Calculated properties

- FeBaKO3 (Cmce): r2SCAN+U d_NN(Fe–O) 1.86 Å, d_NN(Ba–O) 2.59 Å, d_NN(K–O) 2.79 Å
- ordered MgSn0.5Si0.5As2 (I-4): r2SCAN+rVV10 heat capacity per unit mass at constant volume and 298 K 0.366 J/(g K)
- AgCoS2O8 (C2/m): r2SCAN+U ΔE_f -1.33 eV per atom
- Fe4BaO7 (P6_3/m), calculated at 600 K: r2SCAN+U frequency below which phonons contribute 50% of κ_L 52 cm⁻¹, frequency below which phonons contribute 90% of κ_L 231 cm⁻¹